Calculated properties

When Pd1 Sn1 Zr6 (space group P3) is calculated with r²SCAN, the enthalpy of formation is -0.4 eV/atom.
We ran PET-OMat-S (machine-learned potential) on SrB₆ (strontium hexaboride) (space group Pm3̄m) (-2.25% strain along [110], no Poisson relaxation) and found that its E_strain is 4.917 meV per atom and its axial stress under uniaxial loading (tensile positive) is -6.726 GPa.